DFT (r2SCAN) gives heavily doped GaSb (F-43m) with 1.56% substitution of Ga by Be ([Be] = 2.7×10²⁰ cm⁻³) (without spin-orbit coupling, r2SCAN+rVV10 cell size and shape kept as before doping, periodically spaced neutral dopants) (remark: not checked against measurements) a Fermi level depth below the valence band maximum (undoped host, rigid-band approximation, same hole concentration) of 0.163 eV and a DOS at the Fermi level in the rigid-band approximation (undoped host, same hole density) of 2.6e+21 per eV per cm³. LAK on r2SCAN geometries predicts that heavily doped ZnSe (F-43m) with 1.56% substitution of Se by P ([P] = 3.4×10²⁰ cm⁻³) (periodically repeated neutral dopants, lattice constants fixed at the undoped r2SCAN values, no SOC) (remark: not checked against measurements) has a hole Fermi energy measured down from the top of the valence band of 0.077 eV and an EC − EF of 2.340 eV. HSE06 on r2SCAN geometries predicts that InSb (F-43m) with Ge on 6.25% of the Sb sites (9.0×10²⁰ cm⁻³) (periodic array of neutral dopants, at the undoped r2SCAN+rVV10 lattice, no spin-orbit coupling) (remark: not checked against measurements) has a hole Fermi energy measured down from the top of the valence band of 0.309 eV and an EC − EF of 0.540 eV. DFT (r2SCAN) predicts that Ge (Fd-3m) doped with 1.56 at.% substitutional V (6.8×10²⁰ cm⁻³) (non-SOC calculation, ordered array of neutral impurities, host at its undoped r2SCAN lattice constants, conduction band edge defined at L) (remark: not checked against measurements) has a hole Fermi energy measured down from the top of the valence band of 0.225 eV and an EC − EF of 0.869 eV. LAK on r2SCAN geometries gives CdTe (F-43m) with Na on 6.25% of the Cd sites (9.0×10²⁰ cm⁻³) (periodic array of neutral dopants, at the undoped r2SCAN+rVV10 lattice, no spin-orbit coupling) (remark: not checked against measurements) a penetration of the Fermi level into the valence band of the impurity-free host with as many holes in a uniform negative background of 0.195 eV. DFT (r2SCAN) predicts that GaAlAs2 (P-4m2) with Be on 3.12% of the Al sites (3.4×10²⁰ cm⁻³) (ordered alloy, periodic array of neutral dopants, at the undoped r2SCAN lattice, no spin-orbit coupling) (remark: not checked against measurements) has a hole Fermi energy measured down from the top of the valence band of 0.122 eV and an EC − EF of 1.547 eV.